Crystal & Case & Method & Remark & Result \\
\hline
Al$_2$O$_3$(0001) (α phase, clean surface) & surface Al atom (bonded to H and 3 O; 0.6 Å above the adsorbate-free surface's top heavy atom) beside reacted trisilylamine (split into H8NSi3 (on Al and O) and H (on Al)), coverage 0.73 per nm² & r2SCAN ΔSCF on r2SCAN+rVV10 geometries & its lab check passed, but had no case like this; its calibration, in a metal, may not carry over; other products may be lower & core-level Al 2p3/2 binding energy (from the vacuum level of the adsorbate-free surface, calibrated to one measured line) 77.63 eV \\
bare AlN (10-10) substrate & surface Al atom (bonded to 3 N, and to C of the adsorbate; 0.2 Å above the adsorbate-free surface's top heavy atom) beside reacted SiHMe3 (split into C2H7Si (on Al and N) and CH3 (on Al)), coverage 1.08 per nm² & HSE06 ΔSCF on r2SCAN+rVV10 geometries & its lab check passed, but had no case like this; its calibration, in a metal, may not carry over; other products may be lower & core-level Al 2p3/2 binding energy (from the vacuum level of the adsorbate-free surface, calibrated to one measured line) 77.80 eV \\
bare RuAl (110) substrate & surface Al atom (bonded to 6 Ru and 3 Al, and to F of the adsorbate; level with the adsorbate-free surface's top heavy atom) beside reacted ClF3 (split into Cl (on Al and Ru), F (on Al and Ru) and 2 × F (on Al)), coverage 1.00 per nm² & RPBE ΔSCF on r2SCAN+rVV10 geometries & its lab check passed, but had no case like this; its calibration, in a metal, may not carry over; other products may be lower & core-level Al 2p3/2 binding energy (from the Fermi level, calibrated to one measured line) 72.35 eV \\
clean Al(111) & surface Al atom (bonded to 9 Al, and to Cl of the adsorbate; 0.2 Å above the adsorbate-free surface's top heavy atom; one of 2 alike) beside intact adsorbed SiH2Cl2, coverage 0.91 per nm² & r2SCAN ΔSCF on r2SCAN+rVV10 geometries & its lab check passed, but had no case like this; partly dissociated, with a bond stretched by over 18%; at best metastable, as a reacted form is lower & core-level Al 2p3/2 binding energy (from the Fermi level, calibrated to one measured line) 73.06 eV; core-level Al 2p3/2 binding-energy shift (relative to the substrate's own line) 0.41 eV; initial-state part of the Al 2p3/2 shift (relative to the substrate's own line) 0.39 eV; final-state (screening) part of the Al 2p3/2 shift (relative to the substrate's own line) 0.02 eV \\
bare NiAl(110) & surface Al atom (bonded to 6 Ni and 2 Al, and to N of the adsorbate; 0.4 Å above the adsorbate-free surface's top heavy atom; one of 2 alike) beside intact adsorbed Hf(NMe2)4, coverage 1.08 per nm² & r2SCAN ΔSCF on r2SCAN+rVV10 geometries & its lab check passed, but had no case like this; its calibration, in a metal, may not carry over & core-level Al 2p3/2 binding energy (from the Fermi level, calibrated to one measured line) 72.62 eV \\